We ran DFT (PBE) on Au4Al5Ga3 in P-43m and found that its ΔHf is -0.4 eV/atom.
We ran r2SCAN+D3(BJ) on BiSbSeTe2 in P2/m and found that its ΔHf is -0.3 eV/atom.
We ran DFT (PBE) on alumina in R-3 (remark: doubtful: it includes the strain energy of another functional's geometry) and found that its ΔHf is -2.9 eV/atom. In experiments on Al2O3 (phase not stated), the formation enthalpy is -3.5 eV/atom (298 K).
We ran SevenNet-0 (machine-learned potential) on PbF2 in P41212 (remark: doubtful: it relaxed to a cell whose proportions differ from the given one's by over 8%) and found that its ΔHf is -2.3 eV/atom. Experimentally, PbF2 (orthorhombic, Pnma) has a formation enthalpy of -679 kJ/mol.
When IrPdGe2 in Pmc21 is calculated with DFT (PBEsol), the ΔHf is -0.5 eV/atom.
When Mg3CdH2F6 in C2/m is calculated with SevenNet-0 (machine-learned potential), the ΔHf is -2.3 eV/atom.
We ran r2SCAN+rVV10 on MoReS4 in C2/m (remark: doubtful: it includes the strain energy of another functional's geometry) and found that its ΔHf is -0.7 eV/atom.
When Cd3Zn5S5Se3 in Cm is calculated with PET-MAD-S 1.6 (machine-learned potential), the ΔHf is -0.9 eV/atom.